* Si3Ge (P-4m2): WC (remark: doubtful: it includes the strain energy of another functional's geometry) energy of mixing from Si and Ge in the Fd-3m structure 10.95 meV/atom